Simulation summary

Fe2 O14 Sr5 V3 [P3̄m1] by PBE+U -> formation enthalpy -2.72 eV/atom
Al1 Bi1 La2 O6 [P6̄m2] by DFT (PBE) -> formation enthalpy -2.70 eV/atom